Computed values

formula & space group & case & method & nearest-neighbor Sb-Se distance (charge state +5) [angstrom] & magnitude of the Sb displacement from its lattice site for defect charge +5 [angstrom] & nearest-neighbor Sb-Bi distance (charge state -1) [angstrom] & magnitude of the Sb displacement from its lattice site for defect charge -1 [angstrom] \\
\hline
rhombohedral Bi$_{2}$Se$_{3}$ & No. 166 & Sb at the Se position ($\mathrm{Sb_{Se}}$), Wyckoff 6c, CN = 3 (Bi), d$_{avg}$ = 2.85 Å & r2SCAN+rVV10 & 2.57 & 1.46 & 2.97 & 0.39 \\